When Ge substituting for Sb in Y2SbTe in P4/mmm (1 in 8) is calculated with BEEF-vdW, the density of electronic states g(E) within roughly 0.4 eV on either side of the Fermi level is 0.368 states/eV per atom. We ran MS-B86bl on a neutral Ir-on-Cu antisite defect in MgIrCuAl in F-43m, cubic (32-atom cell) and found that its density of electronic states g(E) within roughly 0.4 eV on either side of the Fermi level is 0.369 states/eV per atom. We ran BEEF-vdW on Sc3PtNi2(101) in P4/mmm, tetragonal (12.0 Å film) and found that its density of electronic states g(E) within roughly 0.2 eV on either side of the Fermi level is 0.729 states/eV per atom. When Re on the Sn site in distrontium stannate (Sr2SnO4) in P4_2/ncm, tetragonal (1 in 4) is calculated with r2SCAN, the net μ_spin per cell is 3 μB. When BaAuZn2Ge in I4mm is calculated with PBEsol+D3(BJ), the density of electronic states g(E) within roughly 0.4 eV on either side of the Fermi level is 0.389 states/eV per atom. When a neutral Te vacancy defect in a sheet of InSiTe3 (30-atom cell) is calculated with HSE06 (remark: doubtful), the conduction band minimum below the vacuum level is 4.15 eV. When an ultrathin sheet of RhGaSe3 is calculated with HISS, the computed largest eigenvalue gap in the neighborhood of the Fermi level is 1.959 eV and the computed occupied-unoccupied gap is 1.959 eV. When VMoSi(10-10) in P-62m, hexagonal (11.5 Å film) is calculated with r2SCAN, the surface energy σ is 2.62 J m-2. We ran PBEsol on a neutral Zn vacancy defect in Mo2ZnO4 in P-1, triclinic (42-atom cell, from the pure elements) and found that its formation enthalpy is 0.39 eV. We ran HSE06 on MgCdZnTe3(010) in Cm, monoclinic (6.7 Å film) and found that its surface energy σ is 0.30 J m-2. When RhSbS(001) in P2_13, cubic (6.0 Å film) is calculated with PBEsol, the conduction band minimum below the vacuum level is 4.52 eV. We ran r2SCAN on a neutral Ni vacancy in Mo3Ru2Ni in P-6m2 (54-atom cell) and found that its density of electronic states g(E) within roughly 0.4 eV on either side of the Fermi level is 0.849 states/eV per atom.